[r2SCAN+rVV10] clean RuAl(110), surface Ru atom (bonded to 6 Al and 4 Ru, and to Cl and Mo of the adsorbate; 0.1 Å above the adsorbate-free surface's top heavy atom) beside reacted MoCl5 (split into Cl4Mo (on Al and Ru) and Cl (on Al and Ru)), at a coverage of 1.00/nm² (remark: other products may be lower): shortest bond length Ru-Al = 2.53 Å, longest bond length Ru-Al = 2.69 Å, shortest bond length Ru-Ru = 2.98 Å, longest bond length Ru-Ru = 3.09 Å, bond length Ru-Cl (to the adsorbate) = 2.43 Å, bond length Ru-Mo (to the adsorbate) = 3.15 Å